[harmonic transition-state theory on RPBE//rev-vdW-DF2] the reaction Rh(EtCp)(chd)* → Rh(cyclo[C(CHCH3)CHCHCHCH])(chd)* + H* on Rh(211) precovered with 7.3 CO per nm², 1.78 nm² cell, chd: 1,3-cyclohexadiene (remark: may be too fast, as any rise to the separated fragments isn't counted): log10 of the reactive sticking coefficient at 300 °C, neglecting site blocking by the layer = -24.0
[harmonic transition-state theory on r2SCAN+rVV10//rev-vdW-DF2] Mo(C6H6)2* dissociation into Mo(C6H6)* and C6H6* on Mo(110) with 9.1 preadsorbed NH per nm², slab cell with a surface area of 1.75 nm² (remark: the same calculation in rev-vdW-DF2 missed its lab check on clean surfaces' barriers; the layer has a lower arrangement that the search missed; the barrier may be too high, as the path starts above the reactants' lowest state; the saddle has no imaginary mode on a rigid slab; any barrier to entering the layer is left out; DFT didn't follow the whole path; may be too fast, as any rise to the separated fragments isn't counted): log10 of the reactive sticking coefficient at 300 °C, neglecting site blocking by the layer = -0.3
[harmonic transition-state theory on RPBE//rev-vdW-DF2] dissociation of adsorbed Ru(tmm)(CO)3 into adsorbed Ru(CO)3 and adsorbed tmm on Ru(10-15) bearing 8.9 O atoms per nm², 1.69 nm² cell, tmm: trimethylenemethane (remark: the layer has a lower arrangement that the search missed; the layer rearranges into a higher form than its reference, and a lower one may exist; the search may have missed a lower arrangement of the layer; may be too fast, as any rise to the separated fragments isn't counted): log10 of the reactive sticking coefficient at 300 °C, neglecting site blocking by the layer = -13.4
[harmonic transition-state theory on r2SCAN+rVV10//rev-vdW-DF2] elementary step H2O2(ad) → OOH(ad) + H(ad) on acac-modified Ir(111) (ligand density 3.1 nm⁻²), 1.61 nm² cell, acac: acetylacetonate (remark: the same calculation in rev-vdW-DF2 missed its lab check on clean surfaces' barriers; the layer has a lower arrangement that the search missed; the search may have missed a lower arrangement of the layer; any barrier to entering the layer is left out): log10 of the reactive sticking coefficient at 300 °C, neglecting site blocking by the layer = -2.1
[harmonic transition-state theory on RPBE//rev-vdW-DF2] reaction Ti(N(CH3)2)4* → Ti(N(CH3)2)3* + N(CH3)2* on Si-terminated C54-TiSi2(111) precovered with 7.7 CH3 per nm², slab cell with a surface area of 1.82 nm² (remark: the barrier may be too high, as the path starts above the reactants' lowest state; the surface itself rearranges; the layer rearranges into a higher form than its reference, and a lower one may exist; may be too fast, as any rise to the separated fragments isn't counted): log10 of the reactive sticking coefficient at 300 °C, neglecting site blocking by the layer = -45.8